DFT results

1. near-interfacial O_i defect in an a-Al₂O₃/a-SiO₂ stack, a-Al₂O₃, distance to interface 1 = 2.6 Å, q = +1: bonds to 1 Al + 1 Si, q = -2: bonds to 1 Al + 1 Si: DFT (r2SCAN) (remark: one site in one model; a metastable level in HSE06; the glass itself may hold the carrier; the defect moves or rebonds away from this site; the same calculation in HSE06 missed its lab check) +1/0 CTL referenced to the VBM of amorphous Al₂O₃ 0.23 eV
2. indium vacancy (V_In) close to the interface of arsenic-terminated In₀.₅Ga₀.₅As(001) with Al₂O₃, 5.4 Å from interface 2 on the In₀.₅Ga₀.₅As side, lower As-terminated In₀.₅Ga₀.₅As (001) abutting Al₂O₃, 4×As coordination: hybrid DFT (HSE06) (remark: one site in one model; one charge is only metastable; this method missed its lab check) -1/-3 CTL referenced to the VBM of amorphous Al₂O₃ 4.49 eV, E_c − E(-1/-3), amorphous Al₂O₃ 0.94 eV, E(-2/-3) − E_V, with E_V of In₀.₅Ga₀.₅As 0.74 eV, (-2/-3) charge transition level below the CBM of In₀.₅Ga₀.₅As -0.22 eV, -2/-3 CTL referenced to the VBM of amorphous Al₂O₃ 4.32 eV, E_c − E(-2/-3), amorphous Al₂O₃ 1.12 eV